DFT results

Q: What does B3LYP give for a Re-on-Te substitution in paratellurite (O2Te) (on 1 of 8 sublattice sites) (remark: doubtful: the result may have an error that comes from the set-up or the analysis)?
A: The largest spin moment on one atom is 1.676 μB.

Q: What does SOGGA give for Ce2F4Se(10-11) surface (R-3m) (slab thickness = 3.5 Å)?
A: The largest spin moment on one atom is 0.959 μB.

Q: What does HISS give for the (110) surface of Ga2V2O7 (C2/m) (4.9 Å film)?
A: The largest spin moment on one atom is 0.798 μB.

Q: What does HISS give for As4Cs4Cu3Ni (P1)?
A: The largest spin moment on one atom is 0.969 μB.

Q: What does r2SCAN+rVV10 give for AsBiNiO5 (P-1)?
A: The largest spin moment on one atom is 1.694 μB.

Q: What does r2SCAN+D3(BJ)-ATM give for neutral Mo on the Cu site in Cu6MoO8 (Pm-3) (simulation box of 30 atoms) (remark: doubtful)?
A: The largest spin moment on one atom is 1.297 μB.

Task: estimate the HSE06 result for the (010) surface of La2CoMnO6 (P21/c) (5.4 Å film).
Answer: largest spin moment on one atom 3.334 μB

Q: What does PBEsol+U+SOC give for the (11-20) surface of LiCrSe2 (R-3m) (3.7 Å film)?
A: The largest spin moment on one atom is 3.474 μB and the largest orbital moment on one atom, in size is 0.016 μB.

Task: estimate the r2SCAN result for a Ru-on-Nb substitution in rhombohedral LiNbO3 (R3c) (on 1 of 8 sublattice sites) (remark: doubtful).
Answer: largest spin moment on one atom 1.649 μB

Task: estimate the HSE06+D3(BJ) result for a neutral H interstitial in MoNb2S8Zr (Imm2) (simulation box of 24 atoms).
Answer: largest spin moment on one atom 0.564 μB

Task: estimate the r2SCAN+D3(BJ) result for CaIrO6Sr3 (R-3c).
Answer: largest spin moment on one atom 0.518 μB

Task: estimate the PBEsol+SOC result for La4MnOSe6 (P63mc).
Answer: largest spin moment on one atom 4.218 μB and largest orbital moment on one atom, in size 0.018 μB

Q: What does LDA+U give for a Mo-on-Sn substitution in O3SnSr (Imma) (on 1 of 8 sublattice sites) (remark: doubtful: differences from other cells or methods may come from unequal k-meshes, smearings or other settings)?
A: The largest spin moment on one atom is 1.333 μB.

Q: What does WC give for As2CuFe2H2O10 (P-1) (remark: not the ground state; doubtful)?
A: The largest spin moment on one atom is 4.026 μB.

Task: estimate the PBEsol result for Cs4IrS4 (C2/m) (remark: not the ground state).
Answer: largest spin moment on one atom 1.225 μB

Q: What does PBEsol+SOC give for F6LiOs(10-10) surface (R-3) (slab thickness = 4.6 Å)?
A: The largest spin moment on one atom is 1.999 μB and the largest orbital moment on one atom, in size is 0.162 μB.